Simulation summary

1. amorphous In-Ga-Zn-O (In:Ga:Zn = 1:4:1), O atom (bonded to 2 In and 2 Zn; 2.97 Å from the defect) at interstitial H (charge -1; as a hydroxyl; nearest metals Ga at 2.4 Å, In at 2.4 Å, Ga at 2.5 Å, Zn at 2.6 Å and Ga at 2.7 Å): r2SCAN meta-GGA (remark: such values missed their lab check; a learned potential made the glass; metals trap two of the electrons, and in HSE06 such forms are almost never as stable as charge +1) ¹⁷O QCC (C_Q) 2.55 MHz, asymmetry η_Q of the quadrupole coupling tensor 0.64
2. ScAl in No. 221, In_{Sc}, element-rich limits at μ_i = μ_i(pure element) or where a vacancy formation energy reaches zero, other compounds neglected: PBEsol on r²SCAN geometries (remark: not checked against measurements) defect formation energy of dissolved In, Sc-rich chemical potentials, bulk In reference 1.26 eV, defect formation energy of dissolved In, Al-rich chemical potentials, bulk In reference 0.32 eV
3. the gas-phase reaction Mo(CO)5 + SiH(OSiH3)3 → MoH(Si(OSiH3)3)(CO)5, second reactant: a molecular model of a hydride; surface modeled: silica: ωB97M-V//ωB97X-D3(BJ) Eckart tunneling correction factor for the highest transition state at 100 °C 1, Eckart tunneling correction factor for the highest transition state at 200 °C 1, Eckart tunneling correction factor for the highest transition state at 300 °C 1, Eckart tunneling correction factor for the highest transition state at 400 °C 1
4. monoclinic HfO₂ in No. 14, Ta_{Hf}-Sn_{Hf}, charge +1, atom: Ta with 7 O at 1.94 to 2.23 Å, part of the defect: r²SCAN ΔSCF (remark: such values missed their lab check, which had only other elements; the frozen core may make Ta's shifts 10 to 20% too large) Ta 4f core-level shift with respect to Ta_Hf in the +1 charge state -0.10 eV, initial-state component of the Ta 4f XPS chemical shift, referenced to tantalum substituting for hafnium in the +1 charge state -0.11 eV, Ta 4f XPS shift due to final-state effects (referenced to tantalum substituting for hafnium in the +1 charge state) 0.01 eV
5. fluorinated wz-ZnO(10-10), 11.9 F nm⁻², ligand transfer F* + CH3COCl → Cl* + CH3COF, which hands Cl to a top Zn atom (originally bonded to 4 F and 1 O), simulation cell with a 1.34 nm² cross-section parallel to the surface: ωB97M-V//r²SCAN+rVV10 (remark: not checked against measurements; other bonds change too; the surface is metastable, as it has a lower form) E_ads of the reactant prior to reaction (more negative = stronger binding) -0.83 eV
6. amorphous In-Ga-Zn oxide (In:Ga:Zn = 3:2:1), In atom (bonded to 6 O; 3.81 Å from the defect) at an O vacancy (charge 0; the missing O was bonded to 2 In and 1 Ga; nearest metals In at 1.7 Å, In at 1.9 Å, Ga at 2.6 Å, Ga at 3.1 Å and Ga at 3.4 Å): HSE06 on r²SCAN geometries (remark: such values missed their lab check, which had only other elements; a learned potential made the glass) ¹¹⁵In NQCC (C_Q) -168 MHz
7. a-In-Ga-O (cation ratio In:Ga = 2:1), O atom (bonded to 2 In and 1 Ga; 2.66 Å from the defect) at interstitial H (charge -1; as H on metal; nearest metals Ga at 1.6 Å, In at 2.5 Å, In at 2.8 Å, In at 3.0 Å and Ga at 3.2 Å): LAK on r²SCAN geometries (remark: such values missed their lab check; a learned potential made the glass; usually not the lowest form at this charge) ¹⁷O QCC (C_Q) 5.66 MHz
8. amorphous In-Ga-Zn-O (In:Ga:Zn = 3:1:1), O atom (bonded to 2 In and 2 Ga; to 1 In and 2 Ga without the defect; 3.38 Å from the defect) at interstitial H (charge -1; as a hydroxyl; nearest metals Zn at 2.5 Å, In at 2.6 Å, In at 2.6 Å, Ga at 2.6 Å and In at 2.9 Å): LAK on r²SCAN geometries (remark: such values missed their lab check; a learned potential made the glass; metals trap two of the electrons, and in HSE06 such forms are almost never as stable as charge +1; includes a lasting rearrangement of the glass; the sign means little, as η is near 1) ¹⁷O QCC (C_Q) 3.82 MHz